Computed values

Task: estimate the DFT-LDA result for perovskite SrTiO3 with 2 Ti replaced by Zr in a supercell of 8 formula units (1 SQS cell, stress = 0) (remark: not checked against measurements).
Answer: energy with respect to 0.75 SrTiO3 + 0.25 SrZrO3 in their perovskite phases 70.1 meV per formula unit